DFT results

We ran SevenNet-0 (machine-learned potential) on Zr₃CN₂ (P-3m1) (+2% biaxial strain in the (0001) plane) and found that its strain energy is 11.62 meV per atom and its average in-plane stress (tensile positive) is 7.231 GPa.
We ran DFT-PBE on SnSiGe2 (I-42d) (-2% biaxial strain in the (001) plane) and found that its strain energy is 7.118 meV per atom and its average in-plane stress (tensile positive) is -2.283 GPa.
When Al₂Ga₂P₃As (Pm) (-1.6% uniaxial strain along [100]) is calculated with GFN1-xTB (tight binding), the strain energy is 2.237 meV per atom and the stress along the uniaxial loading direction (positive for tension) is -2.048 GPa.
We ran DFT-PBE on HgSnCO (R3m) (+5.4% shear strain between [1-100] and [0001]) and found that its strain energy is 4.671 meV per atom and its tangential stress is 1.441 GPa.
We ran PBE+D3(BJ) on AlIn₅As₆ (Cm) (-2% uniaxial strain along [010]) and found that its strain energy is 2.481 meV per atom and its stress along the uniaxial loading direction (positive for tension) is -1.494 GPa.
When Zn3GeO4 (R3m) (+1% biaxial strain in the (0001) plane) is calculated with r2SCAN+rVV10, the strain energy is 1.742 meV per atom and the average in-plane stress (tensile positive) is 2.435 GPa.
We ran DFT-PBEsol on B1 strontium sulphide (+3.6% biaxial strain in the (110) plane) and found that its strain energy is 20.40 meV per atom and its average in-plane stress (tensile positive) is 3.453 GPa.
When CuPt-ordered InSb₀.₅As₀.₅ (R3m) (-1.2% biaxial strain in the (0001) plane) is calculated with PET-OMat-S (machine-learned potential), the strain energy is 2.591 meV per atom and the average in-plane stress (tensile positive) is -1.061 GPa.